- zirconium nitride (ZrN) (Fm$\bar{3}$m, no. 225), Sb diffusion by exchange with a vacancy, on N's site, paired with a vacancy of N: optB86b-vdW on r2SCAN geometries (remark: not checked against measurements) solute–vacancy binding enthalpy at 0 K (positive when the pair is bound) 0.19 eV
- amorphous In-Ga-Zn oxide (In:Ga:Zn = 3:2:1), O atom (bonded to 3 In and 1 Ga; 2.50 Å from the defect) at an O vacancy holding one H (charge -1; as H on metal; the missing O was bonded to 2 In and 1 Ga; nearest metals Ga at 1.9 Å, In at 2.3 Å, In at 2.3 Å, In at 3.3 Å and In at 3.5 Å): r²SCAN (remark: such values missed their lab check; a learned potential made the glass; it may ionize in a larger cell; metals trap two of the electrons, and in HSE06 such forms are almost never as stable as charge +1) ¹⁷O quadrupole coupling C_Q (eQV_zz/h) 3.32 MHz, η (EFG) 0.06
- hydroxylated monoclinic HfO2(-111), with 2.3 terminal OH and 2.3 bridging OH per nm², band of the bend of OH bonded to Hf (one mode per cell) at the reacting site after the step O-H* + RuCp2 → O-Ru(C5H5)* + CpH, 1.3 nm² cell: r2SCAN+rVV10 (remark: not checked against measurements; the product may have lower forms) infrared intensity per cell for polarization perpendicular to the surface 5.1 km/mol
- wurtzite AlN (P63mc), Sr on Al's site, charge +1, spin 1, about Cs symmetry, nucleus: Al with 4 N at 1.87 to 1.90 Å, 4.51 Å from the atom with the most spin, mean of 2 alike: r2SCAN on HSE06 geometries e²qQ/h of ²⁷Al -2.53 MHz, N↑ − N↓ in the atom's Voronoi cell 0.005 electrons
- unfunctionalized RuO$_2$(110), ordered monolayer of C6H6O (R-OH → RO* + H*, R = phenyl, H* on a surface anion): r2SCAN+rVV10 on rev-vdW-DF2 geometries (remark: not checked against measurements; r2SCAN+rVV10's magnetism here may be an artefact; a small difference, which magnifies errors; at one density or more, without spin, though the layer may be magnetic) grafting energy per additional molecule between grafting densities of 2.55 and 3.40 nm⁻² (negative = favourable) -1.2 eV, grafting energy per additional molecule between grafting densities of 3.40 and 5.10 nm⁻² (negative = favourable) -1.2 eV
- indium gallium zinc oxide (ZnInGaO$_4$) (R3m, no. 160), In-site Rh (Rh$_{\mathrm{In}}$), ordered model, neutral: r²SCAN radial distance R of the 6 nearest O atoms from Rh 2.09 Å, radial force constant k$_r$ between Rh and each of its 6 nearest O neighbours 6.1 eV/Å²
- layer of (001)-oriented m-HfO$_2$ with an amorphous SiO$_2$ underlayer, O atom (bonded to 4 Hf at 2.10 to 2.24 Å; 3.1 Å from the defect's centre; 2.6 Å into the monoclinic HfO2 from the interface) at an O vacancy (charge +2; 0.8 Å into the monoclinic HfO2 from the interface) in a stack: HSE06 ΔSCF (remark: atoms' shifts narrowly missed their lab check; one small model of the interface) O 1s chemical shift relative to the same atom in the absence of the defect 0.89 eV
- intermediate in the aqueous cleavage of the W-N bond of WO2(OH)-NHWO2OH (a cluster model of the oxidised surface of a nitride of W) by H2O2 (keeping its O-O bond), 3 further explicit waters, etchant at 1 mol/L, a path on which the metal first binds the new group; at this point: with the bond whole and a new group other than water on the metal: ωB97M-V/SMD//B3LYP-D4 bond order (Wiberg) of the W–N linkage to the departing fragment 0.26, IAO net charge q(W) of the central atom 2.04 e, leaving-nitrogen IAO charge -0.96 e
- short-circuited Ir(111)/wurtzite Al$_{0.67}$Sc$_{0.33}$N(0001)/Ir(111) capacitor, 8 cation planes thick, ordered alloy with zigzag chains of the rarer cation, fcc Ir strained to fit the film, abrupt single-domain model, polarized from bottom to top, with one N moved from the film's outermost layer into the electrode at the bottom interface, one per 55 Å², neutral cell, planes counted from the interface that the polarization points away from: r2SCAN+rVV10 (remark: not checked against measurements) DOS at the Fermi level in cation layer 1 0.035 per eV per cation, DOS at the Fermi level in cation layer 2 0.0034 per eV per cation, DOS at the Fermi level in cation layer 3 0.00054 per eV per cation, DOS at the Fermi level in cation layer 4 9.4e-05 per eV per cation, DOS at the Fermi level in cation layer 5 0.00023 per eV per cation, DOS at the Fermi level in cation layer 6 0.00090 per eV per cation
- SiF4 adsorbed on bare In0.5Ga0.5As(110), coverage 0.69 per nm², intact: ωB97M-V//r2SCAN+rVV10 (remark: the same calculation in r2SCAN+rVV10 missed its lab check; the alloy is an ordered stand-in) binding energy to the surface (negative if bound) -0.44 eV
- reaction TiI4(g) + 5 SiH4(g) → TiSi2(s) + 3 SiH3I(g) + 11/2 H2(g) + 1/2 I2(g): ωB97M-V with measured sublimation enthalpies and rev-vdW-DF2's formation energy of the solid (remark: this method missed its lab check) heat of reaction at 298 K (ΔH) -0.75 eV
- Cu2O (Pn-3m), Na on Cu's site next to interstitial H, in its lowest form at each charge: r²SCAN (remark: not checked against measurements) relaxation volume ΔV$_{rel}$ of the 0 charge state 8.9 Å^3
- hexagonal lanthanum oxide (P$\bar{3}$m1, no. 164), O–O complex (O$_{\mathrm{i}}$–O$_{\mathrm{i}}$), charge -1, spin 1/2, about C1 symmetry, nucleus: O with 4 La at 2.34 to 2.42 Å and 1 O at 2.49 Å, 2.49 Å from the atom with the most spin: DD-PBE0 on HSE06 geometries (remark: this charge is never the stable one) isotropic part of the ¹⁷O hyperfine tensor -18.7 MHz, anisotropic part b of the ¹⁷O hyperfine interaction (A∥ = a$_{iso}$ + 2b) -16.7 MHz, ¹⁷O C$_Q$ -0.63 MHz, N↑ − N↓ in the atom's Voronoi cell 0.095 electrons
- Ta(110) with 4.9 Cl/nm² on the terrace, etch step *TaOCl2 + *Cl → TaOCl3(g) (the Ta is an adatom, and takes Cl from the terrace), 1.23 nm² cell: r2SCAN+rVV10 change in zero-point energy from initial state to transition state -0.01 eV, ZPVE correction to the reaction energy to the isolated products -0.01 eV
- Si at the Ru(0001)/Ti(0001) coincidence interface, one solute atom per 1.01 nm², matched at 16:13 surface cells, rotated by 13.9°, Ti strained by 2.2% and 2.2%: r²SCAN (remark: not checked against measurements; an idealized interface, with no sites tried inside the Ti; a lower structure may exist; the conductor would break within itself first) solute segregation energy from a bulk Ru substitutional site to the Ti fracture surface (negative = favourable) 0.15 eV
- α-cristobalite SiO2(101) with 4.9 single silanols per nm², band of the C-C stretch of CH2 bonded to C and O (mixed with the rock of CH2 bonded to C and O; one mode per cell) at the reacting site after the step O-HfCl3* + glycol → O-HfCl2(OCH2CH2OH)* + HCl (earlier: HfCl4 binds at O-H and loses Cl as HCl), 1.6 nm² cell: r2SCAN+rVV10 (remark: not checked against measurements; the product may have lower forms) infrared intensity per cell for polarization perpendicular to the surface 16 km/mol
- sphalerite (zinc sulfide), Zn-site P (P$_{\mathrm{Zn}}$): r2SCAN with HSE06 band edges (remark: an unsure finite-size correction; the host's gap may be too narrow) (+/3+) transition level above the valence band 0.80 eV, (+/3+) transition level below the conduction band 2.57 eV
- HCOOH* dissociation into HCO* and OH* on Mo(110) with 2.9 preadsorbed (CH$_3$)$_3$CN per nm², 1.75 nm² cell: harmonic transition-state theory on RPBE//rev-vdW-DF2 log10 of the reverse rate constant in s⁻¹ at 300 °C, per site at unit coverages -3.0
- clean (100)-oriented TiN surface, B atom (bonded to 3 H, and to N and 2 Ti of the surface) of intact adsorbed BH3, coverage 0.86 per nm²: RPBE ΔSCF on r2SCAN+rVV10 geometries (remark: not checked against measurements) B 1s BE shift from B with 3 bonded H neighbors in BH$_3$ vapor (WF of the adsorbate-free surface added) -5.32 eV
- clean Ir(111) surface, band of the C-H stretch of CH bonded to two C and Ir (2 modes per cell) at the reacting site after the step Pt(MeCp)Me3 → Pt(MeCp)Me2* + Me*, 1.0 nm² cell: rev-vdW-DF2 (remark: such values missed their lab check in r2SCAN+rVV10; other bonds also changed, which the equation doesn't show; the product may have lower forms) intensity-weighted mean harmonic frequency 2947 1/cm
- Al(N(CH3)2)2Cl adsorbed on Al-terminated Ni2Al3(10-11): optB88-vdW//rev-vdW-DF2 (remark: the same calculation in rev-vdW-DF2 missed its lab check) ΔE$_{ads}$ (negative for stable adsorption) -3.48 eV, formation energy with Al(s), CH$_4$(g), NH$_3$(g), HCl(g) and H$_2$(g) as reference species -1.62 eV
- TaN/o-Hf$_{0.5}$Zr$_{0.5}$O$_2$/TaN stack in short circuit ((001)-oriented Pca2_1 film, Ta-terminated (111) electrodes), 8 cation planes thick, ordered alloy, rock-salt TaN strained to fit the film, abrupt single-domain model, polarization counted from cubic fluorite, with 1/2 O removed and 1/2 F added for each outermost cation at its top interface, polarized away from the top interface: LDA on r2SCAN+rVV10 geometries (remark: not checked against measurements; an electrode reconstructed in the reference capacitor) change in electron barrier height at the top interface relative to the stoichiometric interface 0.17 eV
- bare Ge(100), with buckled dimers (p(2×2)), band of the C-C stretch of CH3 bonded to C (mixed with the N-C stretch of CH3 bonded to N; the 2nd highest in wavenumber of 3 such; 2 modes per cell) at the reacting site after the step Hf(NEtMe)4 → Hf(NEtMe)3* + NEtMe*, 1.3 nm² cell: r2SCAN+rVV10 (remark: the product may have lower forms) lower end of the band's harmonic frequency range 1043 1/cm, highest harmonic normal-mode frequency within the band 1052 1/cm, harmonic wavenumber ν̃ probed by a surface-normal electric field 1043 1/cm, harmonic frequency for in-plane polarization 1048 1/cm
- reaction Al(N(CH3)2)(hfac)* → Al(N(CH3)2)* + hfac* on Al/Cu-terminated η2-CuAl(001) (axes b < c < a), hfac: hexafluoroacetylacetonate: harmonic transition-state theory on rev-vdW-DF2 (remark: this method missed its lab check on barriers; the barrier may be too low, as DFT didn't follow the whole path) log₁₀ of the forward rate constant k$_f$ (s⁻¹) at 200 °C -2.0, log₁₀ of the forward rate constant k$_f$ (s⁻¹) at 300 °C 0.8, log₁₀ of the forward rate constant k$_f$ (s⁻¹) at 400 °C 2.7, log10 of the reverse rate constant in s⁻¹ at 300 °C, per site at unit coverages 7.0
- HfB2 (P6/mmm), O trapped at a vacancy of B, O next to 1 B, including the vacancy's formation, O taken from H2O with release of H2, removed B referred to the pure element: RPBE on rescaled r2SCAN geometries (remark: not checked against measurements) energy of solution ΔE$_{sol}$ (ZPE not included) 4.51 eV, solution energy with zero-point vibrational energy (ZPVE) evaluated at the r2SCAN level 4.31 eV
- rutile GeO2 (P42/mnm), Al on Ge's site next to interstitial H, charge 0, C1 symmetry, atom: the defect's Al, with 6 O as neighbours: r²SCAN single-atom spring constant k$_{max}$ along the stiffest direction with all other atoms clamped 27.6 eV/Å², middle eigenvalue of the on-site force-constant matrix with all other atoms held fixed 18.4 eV/Å², on-site force constant along the softest direction (all other atoms fixed) 15.7 eV/Å²
- zinc-blende GaP (F-43m), Cd on Ga's site next to interstitial H, charge 0, atom: P with 3 Ga at 2.33 to 2.34 Å and 1 Cd at 2.44 Å, 2.4 Å from the defect: HSE06 ΔSCF on r2SCAN geometries (remark: such values missed their lab check, which had only other elements; one k-point can split like atoms by about 0.3 eV) change in phosphorus 2p binding energy from its perfect-crystal value -0.32 eV
- molybdenum mononitride (MoN) (Pnma, no. 62), Os diffusion by exchange with a vacancy, on Mo's site, paired with a vacancy of Mo, axes b < c < a: PBEsol on r2SCAN geometries (remark: not checked against measurements; the perfect host can distort, which makes this less sure) solute–vacancy binding enthalpy at 0 K (positive when the pair is bound) 0.38 eV
- amorphous indium gallium zinc oxide with an atomic ratio of In:Ga:Zn = 1:2:1, O atom (neighbours Zn at 1.88 Å (which has 4 O), Zn at 1.96 Å (3 O), Ga at 1.98 Å (6 O), Zn at 2.09 Å (4 O); 2.62 Å from the defect) at interstitial H (charge -1; as H on metal; nearest metals Zn at 1.6 Å, Zn at 1.8 Å, Zn at 2.9 Å, In at 3.3 Å and Ga at 3.5 Å): r²SCAN (remark: such values missed their lab check; a learned potential made the glass; usually not the lowest form at this charge; includes a lasting rearrangement of the glass) ¹⁷O quadrupole coupling C_Q (eQV_zz/h) 2.44 MHz, η (EFG) 0.33
- ordered Hf$_{0.5}$Zr$_{0.5}$O$_2$ (Pc, no. 7), Sr–N complex (Sr$_{\mathrm{Hf}}$–N$_{\mathrm{O}}$), polar orthorhombic phase, Hf and Zr in alternate (001) planes, charge 0, spin 1/2, on the O site with 2 Hf and 1 Zr at a mean 2.11 Å, about C1 symmetry, nucleus: Zr with 6 O at 1.99 to 2.26 Å and 1 N at 2.19 Å, 2.19 Å from the atom with the most spin: HSE (remark: the isotropic part lacks core polarization) ⁹¹Zr anisotropic hyperfine coupling constant b (A∥ = a + 2b) 0.56 MHz
- boron phosphide (BP) (F$\bar{4}$3m, no. 216), mode I cleavage on (111), cut between atomic planes 1.96 Å apart, with B outermost on one side and P on the other: r²SCAN tensile stress across the cleavage plane when rigidly opened by 1.05 Å 31.6 GPa, tensile stress across the cleavage plane when rigidly opened by 1.4 Å 21.2 GPa, tensile stress across the cleavage plane when rigidly opened by 1.9 Å 10.0 GPa, tensile stress across the cleavage plane when rigidly opened by 2.6 Å 2.58 GPa, tensile stress across the cleavage plane when rigidly opened by 3.6 Å 0.32 GPa
- beta-gallium oxide, O–Si complex (O$_{\mathrm{i}}$–Si$_{\mathrm{Ga}}$), charge +1, at a 4-fold site of Ga and a 3-fold site of O, Cs symmetry: r²SCAN mean separation of the defect's silicon atom from 4 neighbouring oxygen atoms 1.636 Å, d(O–O) at the defect 1.432 Å, total spin magnetic moment 0 Bohr magnetons